Calculated properties

We ran r2SCAN+rVV10 on a lone Cu adatom on an Ta-doped Cu(111) surface (1/4 of top-layer sites substituted) (remark: the added element's arrangement is assumed) and found that its distance to the nearest Cu atom (at the easiest hop's saddle) is 2.31 Å, its height above the clean surface's outermost atom (at the easiest hop's saddle) is 1.88 Å, its Bader charge (at the easiest hop's saddle) is -0.14 e and its magnitude of its Hirshfeld spin moment (at the easiest hop's saddle) is 0.00 μB.